DFT results

[r2SCAN] PuMgAsN (R-3m, #166): nearest neighbours (Pu–N) = 2.19 Å, nearest neighbours (Mg–As) = 2.51 Å
[r2SCAN] K14In4O13 (P21/c, #14): nearest neighbours (In–O) = 2.03 Å, nearest neighbours (K–O) = 2.54 Å
[r2SCAN] Mg2Zn3Ga4 (Fmmm): nearest neighbours (Zn–Zn) = 2.55 Å, nearest neighbours (Ga–Ga) = 2.59 Å, nearest neighbours (Mg–Zn) = 3.02 Å
[r2SCAN+rVV10] Fr2AuBr (R-3m, #166): nearest neighbours (Fr–Au) = 3.64 Å, nearest neighbours (Fr–Br) = 3.67 Å